compound & space group & method & result \\
\hline
LuCoTeO6 & #149 & hybrid DFT (HSE06) & mean atomic volume 11.5 Å^3/atom \\
Ta2RhIrSn2 & #216 & hybrid DFT (HSE06) & calculated Eg (direct) 1.63 eV \\
AlPO4 & #114 & DFT (r2SCAN) & calculated Eg (direct) 6.38 eV \\
ZnNi2O4 & #88 & r2SCAN+U & D_calc 5.95 g/cm³; formation energy ΔEcp relative to the most competing phases -28 meV atom⁻¹ \\